First-principles data

formula, symmetry, case, method, remark, cobalt-59 electric quadrupole coupling constant eQV_zz/h [MHz]
HfSiO4, I41/amd, "Co on Hf's site, charge -3, spin 1, about C2v symmetry, nucleus: Co with 6 O at 2.15 to 2.28 Å, part of the defect and with the most spin", PBEsol on HSE06 geometries, not checked against measurements, -40.5
zincblende Si0.5Ge0.5, F-43m, "Co(i) defect, an ordered alloy, charge 0, spin 3/2, about Td symmetry, nucleus: Co with 4 Si at 2.44 to 2.45 Å and 6 Ge at 2.80 to 2.81 Å, part of the defect and with the most spin", PBEsol on HSE06 geometries, not checked against measurements; not a gapped ground state in this method, 0.00